Calculated properties

## trigonal Sn<sub>2</sub>SSe<sub>3</sub> (space group No. 164), P-3m1 ordering, 12% unlike pairs
PBE+rVV10L results
remark: doubtful: it includes the strain energy of another functional's geometry
total energy with respect to the P3m1-ordered phase: 0.098 meV/atom

## hexagonal Mo<sub>2</sub>SSe<sub>3</sub> (space group No. 187)
r²SCAN+rVV10 results
total energy with respect to the P3m1-ordered phase: 2.538 meV/atom

## hexagonal W<sub>2</sub>S<sub>3</sub>Se (space group No. 187), P-6m2 ordering, 15% unlike pairs
HSE06 results
remark: doubtful: it includes the strain energy of another functional's geometry
total energy with respect to the P3m1-ordered phase: 1.733 meV/atom

## trigonal Al<sub>4</sub>SeS<sub>3</sub> (space group No. 164), P-3m1 ordering, 0% unlike pairs
PBE+D3(BJ) results
total energy with respect to the P3m1-ordered phase: -0.172 meV/atom

## monoclinic AlScN<sub>2</sub> (space group No. 8)
r2SCAN results
remark: doubtful: it includes the strain energy of another functional's geometry
total energy with respect to the P3m1-ordered phase: -25.86 meV/atom

## hexagonal W<sub>2</sub>SSe<sub>3</sub> (space group No. 187), P-6m2 ordering, 15% unlike pairs
vdW-DF-C09 results
remark: doubtful: it includes the strain energy of another functional's geometry
total energy with respect to the P3m1-ordered phase: 1.941 meV/atom

## hexagonal Ga<sub>4</sub>Te<sub>3</sub>Se (space group No. 187)
r²SCAN+rVV10 results
remark: doubtful: it includes the strain energy of another functional's geometry
total energy with respect to the P3m1-ordered phase: -0.177 meV/atom

## Hf5S2Se8 (space group P-3m1), P-3m1 order with 20% unlike pairs
PET-MAD-S 1.6+D3(BJ) (machine-learned potential) results
total energy with respect to the P3m1-ordered phase: 0.165 meV/atom